First-principles data

1. reaction Ru(C6H6)(chd)* → Ru(cyclo[CCHCHCHCHCH])(chd)* + H* on Ru(0001) precovered with 3.8 CO per nm², 1.59 nm² cell, chd: 1,3-cyclohexadiene: RPBE//rev-vdW-DF2 (remark: any barrier to entering the layer is left out) transition-state level on the energy profile, with the gas-phase reactant as zero 0.87 eV
2. MoOCl4* → MoOCl3* + Cl* on Mo(110) precovered with 5.3 O/nm², periodic surface cell of 1.12 square nanometres: RPBE//rev-vdW-DF2 (remark: the layer rearranges into a higher form than its reference, and a lower one may exist; the top lies below the separated reactants or products) transition-state level on the energy profile, with the gas-phase reactant as zero -2.56 eV
3. elementary step SiH3OC(CF3)(CHC(CF3)(O))* → SiH3* + hfac* over Rh(111), hfac: hexafluoroacetylacetonate: optB88-vdW//rev-vdW-DF2 (remark: the same calculation in rev-vdW-DF2 missed its lab check; it probably has a faster way to split; only an estimate, as no saddle converged; a reactant or product has no intact minimum) transition-state level on the energy profile, with the gas-phase reactant as zero -0.52 eV